Computed values

optB88-vdW predicts that CaSrN4 in C2 (at a pressure of 2 GPa) has a density of states within about 0.2 eV of the Fermi level of 0.440 states/eV per atom. r²SCAN+SOC gives orthorhombic SnTi3 ([100], [010] shear strain component = +3.38%) a density of states within about 0.2 eV of the Fermi level of 0.933 states/eV per atom. revTPSS gives L12 SnPt3 in Pm-3m a density of states within about 0.2 eV of the Fermi level of 0.303 states/eV per atom and a mean Fermi velocity of 3.141 10⁵ m/s. OFR2 predicts that AlMo3Nb3Hf in R3 (remark: doubtful: the average over energy may be far from the value at the Fermi level itself, and can even change the other way) has a density of states within about 0.2 eV of the Fermi level of 0.646 states/eV per atom.